| Crystal | Symmetry | System | Method | Result |
|---|---|---|---|---|
| Y3MnAu5 | R-3 | Cu substituting for Au (8-fold site), 1/20 substitution | DFT (PBEsol) | lattice constant a 8.410 Å; lattice constant c 17.87 Å; mean distance from the doped site to its 2 nearest neighbours 2.691 Å; change in volume per atom -0.383 % |
| Ac2PH2Br | P-3m1 | - | r2SCAN meta-GGA | lattice constant a 4.298 Å; lattice constant c 8.458 Å |
| Nb4W3 | R-3m | Mo substituting for Nb (next to 5 Nb and 3 W), 1/16 substitution | r2SCAN meta-GGA | lattice constant a 4.568 Å; lattice constant c 19.56 Å; mean distance from the doped site to its 8 nearest neighbours 2.768 Å; change in volume per atom -0.437 % |
| Sr3Cu2Zn2As4 | P-3m1 | - | r2SCAN meta-GGA | lattice constant a 4.235 Å; lattice constant c 15.82 Å |
| Ta2PTe7I2 | P1 | far pair | r2SCAN+D3(BJ) | lattice constant a 9.156 Å; lattice constant b 9.138 Å; lattice constant c 9.656 Å; shortest distance between the two P atoms 3.985 Å |
| ordered Rb0.5K0.5PbI3 | R3 | - | r2SCAN meta-GGA | lattice constant a 8.691 Å; lattice constant c 21.95 Å |
| InB4P5 | Imm2 | Si substituting for In, 1/5 substitution | r2SCAN meta-GGA | lattice constant a 3.326 Å; lattice constant b 17.20 Å; lattice constant c 4.772 Å; mean distance from the doped site to its 4 nearest neighbours 2.256 Å; change in volume per atom -1.557 % |
| BaCuBiAs | P4/nmm | - | r2SCAN meta-GGA | lattice constant a 4.404 Å; lattice constant c 11.46 Å |